| Compound | Space group | System | Method | Remark | Result |
|---|---|---|---|---|---|
| B1 N1 | F-43m, no. 216 | boron recoil atom, primary knock-on atom with 4 bonds to N, initial velocity along [0.34 0.92 -1], 49° from head-on with a bonded neighbor, aimed 0.6 Å wide of the B atom 2.5 Å ahead, 184-atom system at 0 K | r2SCAN molecular dynamics | - | farthest excursion of the struck atom (after a recoil of 11.9 eV) 1.31 Å; farthest excursion of the struck atom (after a recoil of 14.3 eV) 1.51 Å; farthest excursion of the struck atom (after a recoil of 17.2 eV) 1.76 Å; farthest excursion of the struck atom (after a recoil of 20.6 eV) 2.18 Å; farthest excursion of the struck atom (after a recoil of 22.6 eV) 2.57 Å; farthest excursion of the struck atom (after a recoil of 24.8 eV) 3.14 Å |
| Ga1 Sb1 | F-43m, no. 216 | gallium recoil atom, 144-atom simulation box at 0 K, 4 bonded Sb neighbours, knock-on along [-1 -0.72 0.65] at 11° to the direction towards one of them, Sb atom 2.6 Å forward along the recoil axis and 0.5 Å off it | r2SCAN molecular dynamics | the pseudopotentials are a few % off in the closest collision | farthest excursion of the struck atom (after a recoil of 14.3 eV) 3.37 Å; farthest excursion of the struck atom (after a recoil of 15.7 eV) 4.30 Å |
| Al2 O3 | - | aluminum recoil atom, corundum lattice, primary knock-on atom with 6 bonds to O, 190-atom simulation cell at 0 K, initial velocity along [0.22 -0.47 0.25 1], 41° off the direction of a bond partner, impact parameter 0.7 Å for the Al atom 2.6 Å ahead | r2SCAN molecular dynamics | - | farthest excursion of the struck atom (after a recoil of 4.8 eV) 0.62 Å; farthest excursion of the struck atom (after a recoil of 8.29 eV) 0.79 Å; farthest excursion of the struck atom (after a recoil of 14.3 eV) 1.01 Å; farthest excursion of the struck atom (after a recoil of 17.2 eV) 1.10 Å; farthest excursion of the struck atom (after a recoil of 20.6 eV) 1.20 Å; farthest excursion of the struck atom (after a recoil of 24.8 eV) 1.31 Å |